1. InGaZnO4 in P2/m, vacancy of In, Ga and Zn ordered in rows, charge -1, spin 1, on the In site with 6 O at a mean 2.19 Å, about C2h symmetry, nucleus: Ga with 5 O at 1.86 to 2.21 Å, 3.97 Å from the atom with the most spin, mean of 4 alike: DD-PBE0 on HSE06 geometries (remark: this charge is never the stable one; the isotropic part lacks core polarization) isotropic ⁶⁹Ga hyperfine coupling a -1.80 MHz, axial ⁶⁹Ga hyperfine coupling b (A∥ = a + 2b) 0.15 MHz
2. GaN, iron interstitial, charge +1, spin 3/2, about C3v symmetry, nucleus: Ga with 4 N at 1.86 to 2.09 Å and 1 Fe at 2.29 Å, 2.29 Å from the atom with the most spin, mean of 3 alike: DFT-HSE06 (remark: the isotropic part lacks core polarization) isotropic ⁶⁹Ga hyperfine coupling a -35.2 MHz, axial ⁶⁹Ga hyperfine coupling b (A∥ = a + 2b) 0.53 MHz
3. GaAs, defect pair of a nitrogen-on-arsenic substitution and an arsenic vacancy, charge 0, spin 1/2, about C1 symmetry, nucleus: Ga with 1 N at 2.04 Å and 3 As at 2.49 to 2.50 Å, 3.41 Å from the atom with the most spin: DD-PBE0 on HSE06 geometries (remark: this charge is never the stable one; the isotropic part lacks core polarization) isotropic ⁶⁹Ga hyperfine coupling a 100 MHz, axial ⁶⁹Ga hyperfine coupling b (A∥ = a + 2b) 4.45 MHz
4. monoclinic Ga2O3, defect pair of a germanium-on-gallium substitution and a gallium vacancy, charge 0, spin 1, on the Ga site with 4 O at a mean 1.84 Å and the Ga site with 4 O at a mean 1.84 Å, about C2h symmetry, nucleus: Ga with 4 O at 1.83 to 1.86 Å, 4.28 Å from the atom with the most spin, mean of 2 alike: DFT-HSE06 (remark: the isotropic part lacks core polarization) isotropic ⁶⁹Ga hyperfine coupling a -1.99 MHz, axial ⁶⁹Ga hyperfine coupling b (A∥ = a + 2b) 0.16 MHz